{"formula": "MgBi2Ac4O4", "sg": "I4/mmm", "xc": "DFT (r2SCAN)", "formation energy [eV per atom]": -2.62}
{"formula": "HgBi2O4", "sg": "P-1", "xc": "r2SCAN+rVV10", "theoretical least direct gap [eV]": 2.73}